Computed values

PBEsol on HSE06 geometries predicts that Mg on Al's site next to a vacancy of Al in wurtzite AlN [P63mc] (charge 0, spin 1, about Cs symmetry, nucleus: Al with 4 N at 1.87 to 1.88 Å, 3.81 Å from the atom with the most spin, mean of 2 alike) (remark: the ground state is unsure; may be spin-contaminated; the isotropic part lacks core polarization) has a ²⁷Al Fermi contact coupling A_iso of -11.8 MHz and a ²⁷Al dipolar hyperfine coupling b (A∥ = a_iso + 2b) of 0.55 MHz.